Compound & System & Method & Remark & Mo–P interatomic distance (4 closest P neighbours) [angstrom] & Radial force constant k$_{r}$ between Mo and each of its 4 nearest P neighbours [eV/Å²] \\
\hline
zinc-blende boron phosphide & point defect Mo$_{\mathrm{B}}$, charge -1 & HSE06 & from a small supercell, whose images affect the defect strongly & 2.20 & 19.0 \\